r²SCAN + T-matrix gives an indium substitutional on magnesium in periclase (magnesium monoxide) (q = +1) (remark: not checked against measurements; the defect's scattering is probably a little low; a weak resonance can come from the cell's size) a ν_res for phonon scattering of 4.7 THz.